{"formula": "[Co(C₂O₄)₂(H₂O)₂]²⁻ dissolved in water", "case": "octahedral, quartet, ligand bound by 4 carboxyl O; ligand, in any protonation state: oxalate", "xc": "ωB97M-V/SMD//B3LYP-D4 with no outer waters", "minimum WBI of the Co–O bonds to the ligand's carboxyl donor atoms": 0.17, "highest Wiberg bond index for coordination of the ligand's carboxyl oxygen to cobalt": 0.18, "smallest Co–O(water) Wiberg bond index (WBI)": 0.13, "maximum Co–OH₂ Wiberg bond index": 0.14}